triclinic CaLaFe₂O₆ (P1̄) / r2SCAN meta-GGA / net magnetic moment μ: 0.00 μB/atom
tetragonal CuInI₂ (I4/mcm) / HSE06 hybrid DFT / computed lowest direct bandgap: 0.69 eV